Calculated properties

Ba2RuNbO6 in P4/mmm, No. 123 / DFT (PBE) / lattice constant a 4.099 Å / lattice constant c 8.095 Å / density 6.895 g/cm³ / mean distance to the nearest neighbour 2.173 Å / shortest distance from O to its first shell of neighbours 1.971 Å / longest distance from O to its first shell of neighbours 2.077 Å